Crystal	Symmetry	System	Method	Remark	Result
VNi15Sn4	P4/mmm	(115) surface	r2SCAN	on (115), nearest to Ni and V	ΔE‡_diss(H2O*, r²SCAN) 0.45 eV; DFT-r2SCAN energy of side-by-side H2O dissociation products -2.04 eV; H2O dissociation TS energy (r2SCAN) -0.327 eV
Sn4P3	R-3m	(0001) surface	r2SCAN	on (0001), O next to Sn, H to P	ΔE‡_diss(H2O*, r²SCAN) 1.13 eV; Ea(H2O(g) dissociative adsorption, r2SCAN) 1.02 eV; DFT-r2SCAN energy of side-by-side H2O dissociation products 0.67 eV; H2O dissociation TS energy (r2SCAN) 1.017 eV
Pr5CoSb2(011) slab	No. 62	-	r2SCAN	on (011), O next to Pr, H to Co and Pr	ΔE‡_diss(H2O*, r²SCAN) 0.07 eV; DFT-r2SCAN energy of side-by-side H2O dissociation products -2.70 eV; H2O dissociation TS energy (r2SCAN) -0.78 eV
Co4Pt(121) slab	No. 87	-	r2SCAN	on (121), O next to Co, H to Co and Pt	ΔE‡_diss(H2O*, r²SCAN) 0.76 eV; Ea(H2O(g) dissociative adsorption, r2SCAN) 0.30 eV; DFT-r2SCAN energy of side-by-side H2O dissociation products -0.94 eV; H2O dissociation TS energy (r2SCAN) 0.3 eV
AlZr4N3	P63/mmc	(10-10) surface	r2SCAN	on (10−10), next to Zr	ΔE‡_diss(H2O*, r²SCAN) 0.30 eV; H2O dissociation TS energy (r2SCAN) -0.534 eV
BiIn2Te3(001) slab	No. 71	-	r2SCAN	on (001), O next to In, H to Te	ΔE‡_diss(H2O*, r²SCAN) 1.05 eV; Ea(H2O(g) dissociative adsorption, r2SCAN) 0.67 eV; DFT-r2SCAN energy of side-by-side H2O dissociation products 0.62 eV; H2O dissociation TS energy (r2SCAN) 0.669 eV
TiTaSi(011) slab	No. 70	-	r2SCAN	on (011), O next to Ti, H to Ta and Ti	ΔE‡_diss(H2O*, r²SCAN) 0.28 eV; DFT-r2SCAN energy of side-by-side H2O dissociation products -2.47 eV; H2O dissociation TS energy (r2SCAN) -0.79 eV
ScZrC2(10-14) slab	No. 166	-	r2SCAN	on (10−14), O next to Sc, H to C and Sc	ΔE‡_diss(H2O*, r²SCAN) 0.27 eV; H2O dissociation TS energy (r2SCAN) -0.436 eV